SiC (P63mc), Sc on Si's site at the C core of the basal 90° Shockley partial, 4H polytype, Burgers vector 1/3⟨1-100⟩, line along ⟨11-20⟩, glide plane (0001), core structure: glide set, with the single-period reconstruction, one defect per 12.3 Å of line / HSE06 on r2SCAN geometries (remark: not checked against measurements) / stable q (core site, E<sub>F</sub> − E<sub>V</sub> = E<sub>g</sub>/2): -1 e / most stable charge state in the bulk with the Fermi level at mid-gap: -1 e / charge transition level ε(0/-1) at the dislocation core, relative to the bulk VBM: 1.30 eV / charge transition level ε(0/-1) in the bulk, relative to the VBM: 0.38 eV